[rev-vdW-DF2] Bi1 In1 S3 Sb2 Te3 [Cm, no. 8], Cm configuration, 100% heteroatomic pairs: formation energy per atom = -0.28 eV/atom
[SevenNet-l3i5 (machine-learned potential)] Zr2CdAl intermetallic [P4/mmm, no. 123]: incompressibility = 91 GPa
[r2SCAN meta-GGA] Mg2Y3Al [P-3m1], on the lattice of Mg2Y3In: elastic constant C33 = 112.1 GPa, elastic constant C44 = 27.58 GPa, Hill-averaged Poisson ratio = 0.210, longitudinal acoustic velocity (polycrystalline average) = 5.003 km s⁻¹, vt (polycrystal) = 3.031 km s⁻¹, θD from the mean sound velocity = 332.4 K
[DFT (PBEsol)] barium indium selenide (Ba3In2Se6) [I4/mmm, no. 139]: density = 5.382 g/cm³, nearest-neighbor distance averaged over all atoms = 2.770 Å, a-axis length = 5.120 Å, c = 26.25 Å, avg. NN distance at the In site (5 neighbors) = 2.648 Å
[LAK] zinc cadmium sulfide (Zn2CdS3) [Cmc2_1, no. 36] (remark: doubtful: it includes the strain energy of another functional's geometry): formation energy per atom = -1.05 eV/atom
[DFT (PBEsol)] Al1 As1 In4 P4 [I-4m2, no. 119]: cell volume per atom = 24.8 Å3/atom
[HSE06+D3] Ga2 S1 Sb2 Se5 [Cm, no. 8], [001] axis strained uniaxially by +1.5%: cell volume per atom = 24.8 Å3/atom
[DFT (PBEsol)] CuAg3 [Pm-3m]: formation energy per atom = 0.07 eV/atom
[HSE06 hybrid DFT] LiOsCl6 [R-3] (remark: doubtful: two programs disagree under PBEsol): density = 3.565 g/cm³
[PET-OMat-S (machine-learned potential)] Sc2TaFe intermetallic [Imm2, no. 44]: VRH shear modulus G = 55.76 GPa, VRH-averaged elastic modulus E = 140.3 GPa, Hill-averaged Poisson ratio = 0.258, longitudinal acoustic velocity (polycrystalline average) = 4.816 km s⁻¹, vt (polycrystal) = 2.751 km s⁻¹, θD from the mean sound velocity = 344.7 K
[r2SCAN0] Ca1 In2 O6 Si1 [Cc, no. 9], (001) in-plane biaxial strain of -1.2%: calculated Eg = 4.93 eV
[r2SCAN meta-GGA] Cd4MnPd5 intermetallic [P4/mmm, no. 123], ferromagnetic (001) planes stacked antiferromagnetically: density of electronic states g(E) within roughly 0.4 eV on either side of the Fermi level = 0.290 states/eV per atom, largest atomic spin magnetic moment = 3.981 μ_B
[r2SCANh] NaGaGeSe4 [I-4], on the lattice of AgGaGeSe4: calculated Eg = 2.91 eV
[r2SCAN meta-GGA] LaIrCoSi2 [I-4m2]: density of electronic states g(E) within roughly 0.2 eV on either side of the Fermi level = 0.404 states/eV per atom
[HSE06 hybrid DFT] Ge4 Se1 Te3 [Cm, no. 8], under +1.8% shear between [010] and [001]: calculated Eg = 0.59 eV
[HSE06 hybrid DFT] Cs2Hg2Br2I3Cl [Pm], +1.6% uniaxial strain along [001] (remark: doubtful: it relaxed to a cell whose proportions differ from the given one's by over 8%): electron effective mass m* = 0.50 m₀